Q: What does GGA-PBEsol give for AgCuAl [#187]?
A: The electronic DOS in a window of about ±0.2 eV centered on the Fermi energy is 0.191 states/eV per atom, the average electron speed at the Fermi level is 11.79 10⁵ m/s, the arithmetic mean of the Voigt and Reuss shear moduli is 48.43 GPa, the aggregate Young's modulus Y (VRH) is 128.5 GPa, the C$_{11}$ is 217.9 GPa and the C$_{12}$ is 100.9 GPa.

Q: What does GGA-PBEsol give for Ag$_{2}$CuSi [#123]?
A: The electronic DOS in a window of about ±0.2 eV centered on the Fermi energy is 0.315 states/eV per atom, the average electron speed at the Fermi level is 9.317 10⁵ m/s, the directionally averaged bare plasma frequency is 7.698 eV, the ħω_p,ab is 7.943 eV, the ħω_p,c is 7.184 eV and the direction-averaged resistivity scaling figure of merit (ρ$_{0λ}$) is 8.964 10⁻¹⁶ Ω m².

Q: What does MS-B86bl give for RhSn$_{2}$ [#140]?
A: The electronic DOS in a window of about ±0.2 eV centered on the Fermi energy is 0.391 states/eV per atom.

Q: What does WC give for MnP-type ruthenium monophosphide?
A: The electronic DOS in a window of about ±0.2 eV centered on the Fermi energy is 0.558 states/eV per atom.

Q: What does HISS give for HgCd$_{2}$Sn$_{2}$Te$_{5}$ [#44] (remark: doubtful)?
A: The electronic DOS in a window of about ±0.2 eV centered on the Fermi energy is 0.194 states/eV per atom.

Task: estimate the GGA-PBEsol result for CoFe$_{7}$ [#225] (remark: doubtful).
Answer: electronic DOS in a window of about ±0.2 eV centered on the Fermi energy 1.460 states/eV per atom, DOS spin polarization near E$_{F}$ -6.16 % and highest spin moment of any atom 1.574 μ_B

Q: What does r²SCAN give for HfRe [#221]?
A: The electronic DOS in a window of about ±0.2 eV centered on the Fermi energy is 0.730 states/eV per atom, the average electron speed at the Fermi level is 6.702 10⁵ m/s, the directionally averaged bare plasma frequency is 7.616 eV and the direction-averaged resistivity scaling figure of merit (ρ$_{0λ}$) is 6.981 10⁻¹⁶ Ω m².

Q: What does r²SCAN give for sodium ozonide (NaO$_{3}$) [#4]?
A: The electronic DOS in a window of about ±0.2 eV centered on the Fermi energy is 1.145 states/eV per atom.

Task: estimate the HSE result for Sc$_{3}$Ru$_{2}$Al [#123].
Answer: electronic DOS in a window of about ±0.2 eV centered on the Fermi energy 0.393 states/eV per atom, arithmetic mean of the Voigt and Reuss shear moduli 66.35 GPa, aggregate Young's modulus Y (VRH) 168.6 GPa, C$_{11}$ 230.7 GPa, C$_{12}$ 70.03 GPa and C$_{13}$ 81.83 GPa

Task: estimate the HSE result for W$_{2}$Ru$_{3}$Al$_{3}$ [#187] (in the unit cell of W$_{2}$Ru$_{3}$Ir$_{3}$).
Answer: electronic DOS in a window of about ±0.2 eV centered on the Fermi energy 0.418 states/eV per atom

Q: What does WC give for WPtCd [P4/nmm]?
A: The electronic DOS in a window of about ±0.2 eV centered on the Fermi energy is 0.441 states/eV per atom.

Task: estimate the WC result for Ti$_{3}$N [#65].
Answer: electronic DOS in a window of about ±0.2 eV centered on the Fermi energy 0.626 states/eV per atom and average electron speed at the Fermi level 2.793 10⁵ m/s

Task: estimate the r²SCAN result for TiAgB [#63] ((100) in-plane biaxial strain of -1.2%).
Answer: electronic DOS in a window of about ±0.2 eV centered on the Fermi energy 0.371 states/eV per atom and average in-plane stress (tensile positive) -3.328 GPa

Task: estimate the r2SCAN-L result for HfNi$_{4}$ [#87].
Answer: electronic DOS in a window of about ±0.2 eV centered on the Fermi energy 1.111 states/eV per atom

Task: estimate the optB86b-vdW result for IrRh7 [Fm-3m].
Answer: electronic DOS in a window of about ±0.2 eV centered on the Fermi energy 1.321 states/eV per atom

Task: estimate the GGA-PBEsol result for Y$_{3}$PtAl$_{3}$Si$_{2}$ [#189].
Answer: electronic DOS in a window of about ±0.2 eV centered on the Fermi energy 0.393 states/eV per atom, arithmetic mean of the Voigt and Reuss shear moduli 71.04 GPa, aggregate Young's modulus Y (VRH) 174.5 GPa, C$_{11}$ 174.0 GPa, C$_{12}$ 67.78 GPa and C$_{13}$ 69.23 GPa

Q: What does r²SCAN give for beta-MoB [Cmcm] (-0.5% biaxial strain in the (010) plane)?
A: The electronic DOS in a window of about ±0.2 eV centered on the Fermi energy is 0.427 states/eV per atom, the average electron speed at the Fermi level is 6.142 10⁵ m/s, the E(ε) − E(0) is 0.928 meV atom⁻¹ and the average in-plane stress (tensile positive) is -2.993 GPa.

Task: estimate the r2SCAN+rVV10 result for CaCuNiGa$_{2}$ [#119].
Answer: electronic DOS in a window of about ±0.2 eV centered on the Fermi energy 0.504 states/eV per atom

Q: What does HSE give for Ca$_{2}$Au$_{2}$PSb [#156] (external pressure of 4 GPa)?
A: The electronic DOS in a window of about ±0.2 eV centered on the Fermi energy is 0.037 states/eV per atom.

Task: estimate the WC result for Zr$_{2}$PtPd [#38].
Answer: electronic DOS in a window of about ±0.2 eV centered on the Fermi energy 0.543 states/eV per atom and average electron speed at the Fermi level 3.576 10⁵ m/s

Task: estimate the SG4 result for ZrPdGeSi [Pmn21].
Answer: electronic DOS in a window of about ±0.2 eV centered on the Fermi energy 0.262 states/eV per atom

Task: estimate the LDA+SOC result for PtTe [#63].
Answer: electronic DOS in a window of about ±0.2 eV centered on the Fermi energy 0.448 states/eV per atom and average electron speed at the Fermi level 7.437 10⁵ m/s

Q: What does optB86b-vdW+SOC give for Pd$_{7}$Ni [#225]?
A: The electronic DOS in a window of about ±0.2 eV centered on the Fermi energy is 1.889 states/eV per atom, the highest spin moment of any atom is 0.925 μ_B and the maximum absolute m$_{orb}$ over all atomic sites is 0.107 μ_B.

Q: What does optB88-vdW give for ZrV$_{4}$W [#216]?
A: The electronic DOS in a window of about ±0.2 eV centered on the Fermi energy is 1.463 states/eV per atom.